Computed values

Q: What does DFT-LDA give for wz-Al0.83Sc0.17N with a cation-site Lu concentration of 12.5% (cell relaxed to zero stress, single Al34Sc8Lu6N48 SQS, all units switched together via the layered hexagonal phase) (remark: not checked against measurements)?
A: The ferroelectric switching barrier is 85.8 meV per formula unit, the E_reversed − E_initial (dopants fixed in place) is -0.4 meV per formula unit and the Ps along c (ΔP/2) is 111.6 μC/cm2.

Task: estimate the ωB97M-V//r²SCAN+rVV10 result for the reaction Al* + 3 F* + 3 H2(g) → AlH3(g) + 3 HF(g) at the added Al atom (originally bonded to 5 F) on α-AlF3(01-12) with one added AlF3 unit (1.92 nm² cell) (remark: r2SCAN+rVV10 missed its lab check on which materials etch).
Answer: net reaction energy per atom removed 8.37 eV

Q: What does rev-vdW-DF2 give for loss of one I atom from adsorbed SiFI to the surface, forming SiF* and I*, on Si-terminated Mo3Si(110) (remark: this method missed its lab check)?
A: The barrier height from the adsorbed reactant to the transition state is 0.19 eV.

Task: estimate the r²SCAN-D4/SMD//B3LYP-D4 with no outer waters and a literature proton hydration energy result for the reaction [Mo(OH)4(H2O)2] + Cl⁻ + H⁺ ⇌ [MoCl(OH)3(H2O)2] + H2O in aqueous solution (remark: not checked against measurements, and ωB97M-V/SMD's mean absolute error on binding constants is 8.1 log units).
Answer: log K value for the reaction at 25 °C 14.3

Q: What does HSE06 hybrid DFT give for a Ta-for-Si substitution in β-silicon nitride (total magnetic moment 0 μB for q = -1 and 1 μB for q = -2) (remark: the spin is unsure)?
A: The charge-state transition level (−/2−) referenced to the VBM is 5.08 eV and the charge-state transition level (−/2−) under the CBM is 0.69 eV.

Q: What does ωB97M-V//ωB97X-D3(BJ) give for the gas-phase dissociative ionization e⁻ + CuCp(NCMe) → CuCp + MeCN⁺ + 2 e⁻ (NCMe: acetonitrile) (remark: not checked against measurements)?
A: The thermochemical threshold at 0 K is 13.26 eV.

Task: estimate the rev-vdW-DF2 result for the dissociation of COH* into OH* and C* on Si-terminated C49 TiSi2(021) (lattice parameters a < c < b) (remark: this method missed its lab check).
Answer: barrier height from the adsorbed reactant to the transition state 0.22 eV

Q: What does scalar-relativistic CCSD(T) give for the Ar–V pair (neutral atoms, isolated) (b = 0 trajectory on the lowest electronic state found, as a function of relative translational energy) (remark: not checked against measurements)?
A: The internuclear separation at closest approach for E = 1 eV is 2.161 Å, the internuclear separation at closest approach for E = 3 eV is 1.856 Å, the internuclear separation at closest approach for E = 10 eV is 1.552 Å, the internuclear separation at closest approach for E = 30 eV is 1.259 Å, the internuclear separation at closest approach for E = 100 eV is 0.941 Å and the internuclear separation at closest approach for E = 300 eV is 0.710 Å.

Q: What does r²SCAN+rVV10 give for an N atom (bonded to 2 C and Hf; one of 3 alike) of intact adsorbed Hf(NEtMe)4 on a-SiO2 functionalized with OH at 4.1 groups/nm² (adsorption density 0.69 nm⁻²) (remark: one small patch, and a learned potential made the glass; the surface is metastable, as it has a lower form; at best metastable, as a reacted form is lower)?
A: The minimum N–C bond length is 1.45 Å, the longest N-C bond distance is 1.46 Å, the r(N-Hf) is 2.03 Å and the vertical distance above the highest heavy atom of the adsorbate-free surface is 1.8 Å.

Q: What does HISS give for O-vacancy defect near the interface of an amorphous HfO2 film on amorphous InGa3Zn2O8 (6.3 Å into the amorphous InGa3Zn2O8 from interface 1, total charge +2, reaction: H in the O vacancy + H on a nearby anion → the vacancy + H2) (remark: one path at one site in one model; the H2 is bound to the site; a doubtful saddle; an unconfirmed saddle; not checked against measurements)?
A: The activation barrier in the forward direction is 1.33 eV.

Q: What does r2SCAN meta-GGA give for a C-for-N substitution in 2H-aluminum nitride (total magnetic moment 2 μB for q = +1 and 1 μB for q = 0) (remark: from an extrapolated curve; such values missed their lab check)?
A: The Franck–Condon shift dFC in charge state +1, from the geometry of charge state 0 is 0.57 eV and the S (q = +1, from the q = 0 geometry) is 9.6.

Task: estimate the ωB97X-D3(BJ) result for gaseous AlMe(CF3)⁺ (singlet, rearranged, cation of: methyl(trifluoromethyl)aluminium).
Answer: zero-point vibrational energy 1.341 eV

Task: estimate the optB88-vdW//rev-vdW-DF2 result for the elementary step Ru(CH2CHCH2)* + * → Ru(CH2CCH2)* + H* on Ru(0001) (remark: the same calculation in rev-vdW-DF2 missed its lab check).
Answer: barrier height from the adsorbed reactant to the transition state 0.78 eV

Q: What does r2SCAN meta-GGA give for an O atom (bonded to 2 In and 1 Ga; 2.74 Å from the defect) at an O vacancy (charge 0; the missing O was bonded to 1 In and 2 Ga; nearest metals Ga at 1.5 Å, In at 1.7 Å, Ga at 2.9 Å, In at 3.0 Å and Zn at 3.2 Å) in a-InGaZnO (In:Ga:Zn = 4:2:3) (remark: not checked against measurements; a learned potential made the glass; with the core hole its sign may differ)?
A: The O 1s BE shift (initial state only) vs. mean O BE of the defect-free film is -0.55 eV and the initial-state contribution to the O 1s binding energy shift, referenced to the same atom with no defect present is 0.08 eV.

Task: estimate the r2SCAN meta-GGA result for a Mn-for-Sn substitution in cassiterite (tin dioxide) (ground-state configuration in each charge state) (remark: one charge would lose its carrier to a band; not checked against measurements).
Answer: charge-state transition level (+/0) referenced to the VBM -0.14 eV, pressure dependence of the (+1/0) level above EV, d(ET − EV)/dP -2 meV/GPa and linear pressure coefficient of E_CBM − ε(+1/0) 55 meV/GPa

Task: estimate the CCSD(T)//ωB97X-D3(BJ) result for gaseous SiMe2(NEt2) (name: (diethylamido)dimethylsilicon) (remark: not checked against measurements).
Answer: vertical ionization energy 6.26 eV, adiabatic ionization energy 5.32 eV, E(neutral) − E(anion) with both at the neutral equilibrium geometry 0.23 eV, adiabatic electron affinity 0.92 eV and vertical detachment energy of the anion 1.66 eV

Task: estimate the scalar-relativistic PBE0 result for the Ir–Hg pair (neutral atoms, isolated) (energies in the center-of-mass system, classical scattering by the repulsive branch of the lowest state identified) (remark: not checked against measurements).
Answer: momentum-transfer cross section at 100 eV 5.87 Å², momentum-transfer cross section at 300 eV 3.89 Å², momentum-transfer cross section at 1000 eV 2.31 Å² and momentum-transfer cross section at 3000 eV 1.35 Å²

Task: estimate the r²SCAN+rVV10 result for a single Ru adatom on Cu(100) with a quarter monolayer of O (remark: functionals disagree on its spin; the added element's arrangement is assumed).
Answer: shortest adatom–O bond length at the saddle point of the hop with the lowest activation energy 1.83 Å, height h at the TS of the most favorable hop, above the top atom of the clean surface 1.05 Å, q_Bader(TS), lowest-barrier hop 0.48 e and magnitude of the Hirshfeld atomic spin population N↑ − N↓ of the adatom at the easiest hop's saddle point 2.17 Bohr magnetons

Q: What does rev-vdW-DF2 give for cyclo[CH2CH2CH2CH2CH2CH2] adsorbed on Mo(110)?
A: The adsorption zero-point energy difference, adsorbed minus free state is -0.07 eV, the net Bader charge of the adsorbate is -0.05 e, the ΔΦ_ads at an area of 1.12 nm² per adsorbate is -0.74 eV and the upper end of the adsorbate's harmonic vibrational spectrum is 2975 cm^-1.

Task: estimate the LAK on r²SCAN geometries result for a Zn atom (bonded to 3 O; to 4 O without the defect; 3.50 Å from the defect) at an O vacancy holding one H (charge -1; as H on metal; the missing O was bonded to 2 In and 1 Ga; nearest metals Ga at 1.5 Å, In at 1.7 Å, In at 2.3 Å, Ga at 3.8 Å and In at 3.9 Å) in a-InGaZnO (In:Ga:Zn = 2:1:1) (remark: such values missed their lab check; a learned potential made the glass; metals trap two of the electrons, and in HSE06 such forms are almost never as stable as charge +1).
Answer: ⁶⁷Zn quadrupole coupling constant (C_Q) 49.1 MHz

Task: estimate the LAK on r²SCAN geometries result for an O atom (bonded to 3 In and 1 Zn at 1.98 to 2.40 Å) in low-density amorphous InGaZnO4 (5.53 g/cm³) (defect-free, melt-quenched sample 6) (remark: such values missed their lab check; a learned potential made the glass).
Answer: electric quadrupole coupling constant C_Q of the O-17 nucleus 3.61 MHz

Task: estimate the HSE06 on r²SCAN+rVV10 geometries result for Gd,Nb-codoped polar orthorhombic HfO2 (Pca2₁) with 12.5% Gd and 12.5% Nb on the cation sites (all stresses relaxed to zero, one SQS model Hf24Gd4Nb4O64, homogeneous (not domain-wall) switching with polar and spacer layers swapped) (remark: 4f levels left out).
Answer: calculated band gap (at the transition state) 4.75 eV

Task: estimate the rev-vdW-DF2//r²SCAN+rVV10 result for the reaction SiH2Cl2(g) → SiHCl2* + H* (dissociative adsorption) at the two atoms of one dimer (bare Si and bare Si) on clean Si(001)-2×1 with a single Ga atom immediately beneath the site (2.36 nm² surface cell) (remark: not checked against measurements).
Answer: ΔE_ads before reaction (negative if bound) -0.32 eV and reaction energy from separated reactants to product -2.23 eV

Q: What does r²SCAN+rVV10 give for Hf0.5Zr0.5O2:Sn (non-polar orthorhombic, Pbcn) with Sn at 6.25% of cation sites and 3.12% uncompensated vacancies on the O sites (zero external stress, random alloy modelled by one Hf15Zr15Sn2O62 SQS) (remark: not checked against measurements)?
A: The energy referenced to the polar Pca21 structure is 112.5 meV per formula unit.

Task: estimate the ωB97M(2)//PBE0-D3(BJ) result for the gas-phase reaction AlH3(PMe3) → AlH3 + PMe3 (remark: this method missed its lab check).
Answer: bond dissociation energy at 298 K (as an enthalpy) 105.2 kJ mol⁻¹

Q: What does r²SCAN+rVV10 give for the etch reaction ZnO(s) + 2 HCl(g) + NH3(g) → ZnCl2(NH3)(g) + H2O(g) of bulk solid phase of ZnO in P63mc?
A: The net reaction energy per atom removed is -0.86 eV.

Q: What does B2GP-PLYP-D3(BJ)//ωB97X-D3(BJ) give for gaseous NbMe2⁺ (triplet, cation of: dimethylniobium) (remark: the singlet is spin-contaminated, so the true gap is probably about twice this)?
A: The relative electronic energy of the singlet (triplet = 0) is 0.28 eV.

Task: estimate the HSE06 on r²SCAN geometries result for an In atom (bonded to 5 O; to 6 O without the defect; 3.17 Å from the defect) at an O vacancy (charge +2; the missing O was bonded to 3 In; nearest metals In at 2.3 Å, In at 2.3 Å, In at 2.5 Å, In at 3.1 Å and In at 3.2 Å) in a-InGaZnO (In:Ga:Zn = 10:1:1) (remark: such values missed their lab check, which had only other elements; a learned potential made the glass).
Answer: quadrupole coupling constant C_Q of ¹¹⁵In 194 MHz

Q: What does LAK + Boltzmann transport with a constant mean free path give for hexagonal Zr5ZnSb3 in P63/mcm, hexagonal (DFT-r2SCAN optimised crystal structure) (remark: not checked against measurements)?
A: The orbital contribution to the transverse MR ratio (3-axis avg., B·λ = 100 T·nm) is 4.0 %, the orbital contribution to the transverse MR ratio (3-axis avg., B·λ = 1000 T·nm) is 51 %, the orbital Δρ/ρ (B ∥ I, three-axis average, Bℓ = 100 T nm) is 1.8 % and the orbital Δρ/ρ (B ∥ I, three-axis average, Bℓ = 1000 T nm) is 21 %.

Q: What does scalar-relativistic LDA give for the P–Ag pair (neutral atoms, isolated) (zero of energy at infinitely separated atoms, lowest electronic state obtained) (remark: not checked against measurements)?
A: The pair interaction energy at an interatomic distance of 1.2 Å is 38.58 eV, the pair interaction energy at an interatomic distance of 1.3 Å is 23.74 eV, the pair interaction energy at an interatomic distance of 1.4 Å is 14.23 eV, the pair interaction energy at an interatomic distance of 1.5 Å is 8.022 eV, the pair interaction energy at an interatomic distance of 1.6 Å is 3.943 eV and the pair interaction energy at an interatomic distance of 1.8 Å is -0.421 eV.

Q: What does optB88-vdW on rev-vdW-DF2 geometries give for an ordered monolayer of the phosphonic acid C6H7O3P (R-PO(OH)2 → RPO3H* + ½ H2, R = phenyl) on bare Au(111) substrate (molecular coverage 3.43 nm⁻², 1 per periodic cell) (remark: this kind of calculation missed its lab check; such changes were mostly too negative; noisy by about 0.05 eV; without the herringbone reconstruction)?
A: The change in work function after coating (Δφ) is -0.82 eV.

Q: What does DD-RSH-CAM give for a Fe-for-C substitution in 4H-silicon carbide in P63mc, hexagonal (Wyckoff 2a site, 4-fold coordinated by Si, mean neighbour distance 1.89 Å) (remark: less sure for a partly filled d or f shell; this method missed its lab check)?
A: The acceptor ionization energy (0/−) is 2.95 eV and the charge-state transition level (0/−) under the CBM is 0.39 eV.